| Compound | Space group | System | Theory | DMFT magnetic-ion character of the band-edge states (lesser of the two edge values, 0 if there is no gap or a broad band defines it) [%] |
|---|---|---|---|---|
| tetragonal CaNiPd2 | P4/mmm, #123 | double counting: fixed, bands: r2scan, kelvin: 600 | r²SCAN+DMFT at 600 K with a fixed double counting | 0.00 |
| Mn2Ir | Cmcm | double counting: fixed, kelvin: 600 | r²SCAN+DMFT at 600 K with a fixed double counting | 0.00 |
| MgCrRu2 | Fm-3m | double counting: fixed, bands: pbesol, kelvin: 600 | PBEsol+DMFT at 600 K with a fixed double counting | 0.00 |
| tetragonal NbV2Pd9 | I4/mmm, #139 | double counting: fixed, bands: r2scan, kelvin: 600 | r²SCAN+DMFT at 600 K with a fixed double counting | 0.00 |